DFT results

PdNiGe2 (Pmn21), (100) surface, 5.3 Å film by DFT (PBE) → surface energy 1.1 J/m^2
MgZn$_3$S$_2$Se$_2$ (11-20) surface (No. 156), 8.0-Å-thick slab by PET-OMAD-S+D3(BJ) (machine-learned potential) → surface energy 0.6 J/m^2
γ-SnF$_2$ (001) surface (No. 92), 6.2-Å-thick slab by DFT (PBEsol) → surface energy 0.4 J/m^2
tetragonal GeO$_2$ (001) surface, 5.8-Å-thick slab by DFT (PBE) (remark: doubtful: it includes the strain energy of another functional's geometry) → surface energy 0.8 J/m^2
In2GaPAs2 (Imm2), (010) surface, 4.2 Å film by DFT (PBEsol) → surface energy 0.5 J/m^2
L12 ZrIr$_3$ (111) surface, 13.8-Å-thick slab by BLYP (remark: doubtful: it includes the strain energy of another functional's geometry) → surface energy 2.0 J/m^2
TaWMo (010) surface (No. 42), 6.9-Å-thick slab by PET-OMat-S (machine-learned potential) → surface energy 2.8 J/m^2
NiTeSe (P3m1), (11-20) surface, 9.3 Å film by DFT (PBEsol) → surface energy 0.8 J/m^2